Simulation summary

Calculations on interstitial hydrogen near the interface between amorphous Al2O3 and the underlying amorphous InGa3Zn2O8 (1.9 Å into the amorphous Al2O3 from interface 1, bonded to 1 O at charge +1, bonded to 1 Ga at charge -1, Fermi level at the VBM of amorphous InGa3Zn2O8, against H2 molecules) with HISS (remark: one site in one model; its depth differs with its charge; not checked against measurements) yield a defect formation energy E_f for q = -1 of 4.55 eV.

With r2SCAN+rVV10//rev-vdW-DF2, we obtain for SiCl3CH3 adsorbed on W(110) (remark: the same calculation in rev-vdW-DF2 missed its lab check) an adsorbate binding energy (negative = attractive) of -0.78 eV and a formation energy relative to CH4(g), SiH4(g), HCl(g) and H2(g) of -3.27 eV.

Calculations on atomic O adsorbed on bare bixbyite In2O3(111) (coverage 0.56 per nm²) with ωB97M-V//r2SCAN+rVV10 (remark: not checked against measurements; a bond of the surface opens) yield an electronic adsorption energy ΔE_ads, exothermic negative of -2.16 eV and an E_ads (vs. ½ O2) of 0.52 eV.

Calculations on a Zn atom (bonded to 5 O; 3.70 Å from the defect) at an O vacancy holding one H (charge -1; as H on metal; the missing O was bonded to 2 In and 1 Ga; nearest metals Ga at 1.5 Å, In at 1.7 Å, In at 2.3 Å, Ga at 3.8 Å and In at 3.9 Å) in amorphous mixed oxide of indium, gallium and zinc in the atomic proportions 2:1:1 with r2SCAN meta-GGA (remark: not checked against measurements; a learned potential made the glass; metals trap two of the electrons, and in HSE06 such forms are almost never as stable as charge +1; without the cell's charged background, about 0.2 eV higher per unit of positive charge; with the core hole its sign may differ) yield an initial-state Zn 1s core-level shift (CLS) from the mean Zn binding energy in the defect-free film of -0.24 eV and an initial-state zinc 1s core-electron binding energy minus that of the same atom without the defect of -0.20 eV.